BLYP gives an orthorhombic La2Ir2Ni(100) slab (Immm, no. 71) (d_slab = 4.3 Å) a surface energy of 1.14 J/m^2.

HSEsol predicts that tetragonal Ti2PdCu2 (P4/nmm, no. 129) has a density of electronic states g(E) within roughly 0.2 eV on either side of the Fermi level of 0.312 states/eV per atom.

DFT-r2SCAN gives Ga5AlAs2Sb4 (Cm) a computed E_LUMO − E_HOMO of 0.167 eV.

mBEEF gives orthorhombic MgCaO2 (Pmmn, no. 59) an average volume per atom of 11.8 Å3/atom.

PET-OMat-S (machine-learned potential) gives hexagonal Zr3Ni4Si2 (P-62m, no. 189) a formation energy of -0.72 eV per atom.

DFT-PBEsol gives an Y dopant on a Ca site (YCa) in hexagonal BaCaS2 (P63/mmc, no. 194) (substitution level 1/8) a ΔE_sub of 0.01 eV.

TASK predicts that an atomically thin sheet of rhombohedral titanium dichloride (R3m, no. 160) (1 monolayer) has an ionization energy of 4.24 eV.

PBEsol+DMFT predicts that an In dopant on a Pb site (InPb) in cubic PbNbO3 (Pm-3m, no. 221) (x_In = 14.3%) has a maximum PM-phase persistent d-shell moment of 0.173 Bohr magnetons and a largest equal-time local magnetic moment of any d shell of 1.477 Bohr magnetons.

DFT-PBEsol predicts that a monoclinic Ag5Cu2(100) slab (C2/m, no. 12) (d_slab = 9.5 Å) has a density of electronic states g(E) within roughly 0.2 eV on either side of the Fermi level of 0.300 states/eV per atom.

DFT-PBEsol predicts that a (110)-oriented film of HfTiCu (≈11 Å thick, Cu → Au substitution at the outermost Cu sites) has a net spin moment of 0.21 μB/atom.

DFT (LDA) predicts that an atomically thin sheet of monoclinic ZrNbSe4 (P2/m, no. 10) (1 monolayer) (remark: doubtful) has a work function φ of 5.33 eV.

DFT-r2SCAN predicts that a Mg dopant on an Au site (MgAu) (site 3 of 3) in orthorhombic Ba2AgAu4Sb3 (C222, no. 21) (substitution level 1/12) has a unit cell dimension a of 6.870 Å, a cell parameter along the b axis of 6.918 Å, a unit cell dimension c of 11.05 Å, an average of the 5 shortest interatomic distances from the doping site of 2.795 Å and a volume change per atom of 0.876 %.